| Formula | Case | Method | Remark | Result |
|---|---|---|---|---|
| bare TiN(100) | ordered monolayer of the alcohol C12H26O (R-OH → RO* + ½ H2, R = dodecyl) | rev-vdW-DF2 | not checked against measurements; a small difference, which magnifies errors | reaction energy per added molecule (on going from 3.20 to 3.74 per nm², negative if favourable) -2.2 eV; reaction energy per added molecule (on going from 3.74 to 4.48 per nm², negative if favourable) -2.2 eV |
| bare NiAl(110) | ordered monolayer of the amine C6H7N (R-NH2 → RNH2*, R = phenyl) | optB88-vdW on rev-vdW-DF2 geometries | not checked against measurements; a small difference, which magnifies errors | reaction energy per added molecule (on going from 3.46 to 4.33 per nm², negative if favourable) -0.8 eV |
| unmodified GaN (10-10) surface | ordered monolayer of the carboxylic acid C7H6O2 (R-COOH → RCOO* + H*, R = phenyl, H* on a surface anion) | optB88-vdW on rev-vdW-DF2 geometries | not checked against measurements; a small difference, which magnifies errors | reaction energy per added molecule (on going from 2.43 to 3.04 per nm², negative if favourable) -4.2 eV; reaction energy per added molecule (on going from 3.04 to 4.06 per nm², negative if favourable) -2.8 eV |
| bare monoclinic HfO<sub>2</sub>(001) substrate | ordered monolayer of the phosphonic acid C6H6F9O3P (R-PO(OH)2 → RPO3H* + H*, R = 1H,1H,2H,2H-perfluorohexyl, H* on a surface anion) | r²SCAN+rVV10 on rev-vdW-DF2 geometries | not checked against measurements; the surface may rebuild to a lower form; a small difference, which magnifies errors; at one density or more, protons moved, so the layer isn't quite the equation's product; at one density or more, includes a rearrangement of the surface | reaction energy per added molecule (on going from 1.90 to 2.53 per nm², negative if favourable) -3.2 eV; reaction energy per added molecule (on going from 2.53 to 3.79 per nm², negative if favourable) -3.5 eV |
| bare CoSi2(111), ending in a Si-Co-Si trilayer | ordered monolayer of the carboxylic acid C13H26O2 (R-COOH → RCOO* + ½ H2, R = dodecyl) | BEEF-vdW on rev-vdW-DF2 geometries | not checked against measurements; a small difference, which magnifies errors | reaction energy per added molecule (on going from 3.28 to 4.10 per nm², negative if favourable) -3.2 eV |
| bare Ni(111) | ordered monolayer of the thiol C12H10S (R-SH → RS* + ½ H2, R = biphenyl-4-yl) | rev-vdW-DF2 | not checked against measurements; a small difference, which magnifies errors | reaction energy per added molecule (on going from 3.21 to 3.85 per nm², negative if favourable) -1.9 eV; reaction energy per added molecule (on going from 3.85 to 4.81 per nm², negative if favourable) -2.0 eV |
| bare monoclinic ZrO<sub>2</sub>(001) substrate | ordered monolayer of the alcohol C10H5F17O (R-OH → RO* + H*, R = 1H,1H,2H,2H-perfluorodecyl, H* on a surface anion) | r²SCAN+rVV10 on rev-vdW-DF2 geometries | not checked against measurements; the surface may rebuild to a lower form; a small difference, which magnifies errors; at one density or more, the reference surface relaxed to a lower form | reaction energy per added molecule (on going from 1.86 to 2.48 per nm², negative if favourable) -3.0 eV |
| clean Ti(0001) single-crystal surface | ordered monolayer of the amine C8H19N (R-NH2 → RNH2*, R = octyl) | rev-vdW-DF2 | not checked against measurements; r2SCAN+rVV10's magnetism here may be an artefact; a small difference, which magnifies errors; at one density or more, without spin, though the layer may be magnetic | reaction energy per added molecule (on going from 3.85 to 4.49 per nm², negative if favourable) -1.5 eV; reaction energy per added molecule (on going from 4.49 to 5.39 per nm², negative if favourable) -0.7 eV |